DFT results

WCoSi (F4̄3m) | SevenNet-l3i5 (machine-learned potential) (remark: without LO-TO splitting) | highest zone-center phonon frequency 390 cm-1
V₁₁Ir (Immm) | GGA-PBEsol (remark: without LO-TO splitting) | highest zone-center phonon frequency 303 cm-1
BeHg6Te7 (R3) | r²SCAN (remark: without LO-TO splitting) | highest zone-center phonon frequency 394 cm-1
Sc₂PdSi₂ (C2/m) | GGA-PBEsol (remark: without LO-TO splitting) | highest zone-center phonon frequency 426 cm-1
Au₂GaAsSe₄ (I4̄) | PET-OMat-S+D3(BJ) (machine-learned potential) (remark: without LO-TO splitting) | highest zone-center phonon frequency 221 cm-1
Cd₂Zn₂S₃Te (R3m) | SevenNet-l3i5 (machine-learned potential) (remark: without LO-TO splitting) | highest zone-center phonon frequency 309 cm-1
EuAuAg (C2/m) | SevenNet-l3i5 (machine-learned potential) (remark: without LO-TO splitting) | highest zone-center phonon frequency 131 cm-1
NbWMo₄ (Cmmm) | GGA-PBEsol (remark: without LO-TO splitting) | highest zone-center phonon frequency 272 cm-1
Nb₃Ta₂Mo₂ (R3̄m) | GGA-PBEsol (remark: without LO-TO splitting) | highest zone-center phonon frequency 230 cm-1
IrHgSe₄ (P2/m) | GGA-PBEsol (remark: without LO-TO splitting) | highest zone-center phonon frequency 242 cm-1
Sc₃Ir₂Ag₃ (P6̄2m) | SevenNet-l3i5 (machine-learned potential) (remark: without LO-TO splitting) | highest zone-center phonon frequency 282 cm-1
LaGeO₂Br (I4mm) | SevenNet-l3i5+D3(BJ) (machine-learned potential) (remark: without LO-TO splitting) | highest zone-center phonon frequency 428 cm-1